[r²SCAN+rVV10] NbSbF10 (No. 2), (01-4)-oriented surface, terminated by 4 F (out of 7 F) over 3 F (out of 7 F) and Nb2Sb2F6: filled surface states above valence top = 0.54 eV, empty surface states below conduction bottom = 0.36 eV, tensile surface stress averaged over directions = 0.0 N/m
[DFT-r2SCAN] Si2N2O (Cmc21), N vacancy (remark: v_N(+3) can rearrange into a lower defect; v_N can rearrange into a lower defect): metastable transition level above valence band (+3/+2) = 0.02 eV
[DFT-r2SCAN] Ag4Ca (No. 87), (101)-oriented surface, terminated by a half layer of Ca over Ag: work function = 2.80 eV
[r²SCAN+rVV10] IrAsS4 (C2/m): calculated layer band gap = 0.90 eV, calculated layer least direct gap = 1.47 eV, calculated layer band gap with spin-orbit coupling = 0.91 eV
[DFT-r2SCAN] PtNi7Si8 (No. 2), (001)-oriented surface, terminated by Ni4Si4 over Ni3PtSi4: tensile surface stress averaged over directions = -0.3 N/m
[DFT-HSE06] BaAs2F8 (No. 12): calculated layer band gap = 6.64 eV
[DFT-r2SCAN] gallium oxide, Si–vacancy pair moving on the Ga sublattice, β-phase, q=-2 (remark: r2SCAN's barrier changed by +0.40 eV from the smaller supercell to the larger, so it may not be converged in the cell's size; this method missed its lab check): migration barrier (within the (1 0 0) plane) = 3.12 eV
[r²SCAN with HSE06 band edges] gallium(III) sulfide (No. 44), Cr dopant on a Ga site (CrGa), in the growth environment that most promotes this defect: formation energy with Fermi level at valence band top (charge +1) = 1.09 eV, formation energy with Fermi level at valence band top (charge 0) = 1.43 eV, formation energy with Fermi level at valence band top (charge -1) = 2.79 eV, formation energy with Fermi level at valence band top (charge -2) = 5.32 eV, formation energy with Fermi level at valence band top (charge -3) = 8.08 eV
[DFT-r2SCAN] NiSrC2 (No. 38), (102)-oriented surface, terminated by Ni over Sr, from the bulk band edges: ionization energy = 3.01 eV
[DFT-HSE06] HgLiOCl (No. 51): calculated layer band gap = 1.00 eV
[DFT-HSE06] SnBa3P3 (No. 14), Si dopant on a P site (SiP), atomic position 4e: 0.34, 0.03, 0.08 (remark: further charges may be stable): transition level above valence band (0/-1) = 0.45 eV, transition level below conduction band (0/-1) = 0.92 eV
[DFT-r2SCAN] ordered Hf0.5Zr0.5O2 (No. 7), Ar hopping between interstitial positions, ordered ferroelectric, q=0 (remark: r2SCAN's barrier changed by -0.35 eV from the smaller supercell to the larger, so it may not be converged in the cell's size): migration barrier (along [0 0 1]) = 1.50 eV, upper bound on the migration barrier (within the (0 1 0) plane) = 2.23 eV, upper bound on the migration barrier (in all three dimensions) = 2.81 eV
[DFT-HSE06] Li6HoB3O9 (No. 14), Li antisite on the Ho site (LiHo) (remark: further charges may be stable; 4f levels left out): transition level above valence band (-1/-2) = 1.52 eV, transition level below conduction band (-1/-2) = 5.06 eV
[r²SCAN+rVV10] sodium octahydrotriborate (No. 59): exfoliation energy = 15.8 meV/Å², exfoliation energy = 35 meV/atom, exfoliation energy without relaxing the layer = 19.1 meV/Å², layer ionisation energy = 7.42 eV
[r²SCAN with HSE06 band edges] Sr2Bi2O2Se3 (C2/m), Li on Sr's site, in the growth that favours it most: formation energy with Fermi level in mid gap = 0.03 eV
[DFT-HSE06] SnB2S4 (No. 14), (010)-oriented surface, terminated by S over B, from the bulk band edges: electron affinity = 3.53 eV